Calculated properties

Sn2Cu3Mn3 (P-6m2)
functional: DFT (PBE)
unit-cell parameter a: 5.500 angstrom
length of lattice vector c: 4.481 angstrom
theoretical density: 8.386 g cm⁻³
avg. NN distance rNN: 2.638 angstrom